Computed values

Crystal  Case  Method  Remark  ΔH(298 K) relative to separated reactants [kJ/mol]
pre-reaction complex of the gas-phase ligand exchange WCl5 + Al(C2H5)3 → W(C2H5)Cl4 + Al(C2H5)2Cl  doublet state  PW6B95-D3(BJ)//ωB97X-D3(BJ)  not checked against measurements; strong spin-orbit coupling is left out  -45.6
the reactant complex of the gas-phase oxidative addition Rh(EtCp)(CO) + HF → RhH(EtCp)F(CO)  singlet  r2SCAN-D4//ωB97X-D3(BJ)  not checked against measurements  -37.2
Nb(CH3)F4···Ga(CH3)2F product complex formed by gas-phase ligand exchange between NbF5 and Ga(CH3)3  total electron spin 0  PBE0-D3(BJ)//ωB97X-D3(BJ)  not checked against measurements  -80.2
the product complex of the gas-phase protolysis Ir(CH3O)F5 + CH3OH → Ir(CH3O)2F4 + HF  quartet  PW6B95-D3(BJ)//ωB97X-D3(BJ)  not checked against measurements; strong spin-orbit coupling is left out  -82.0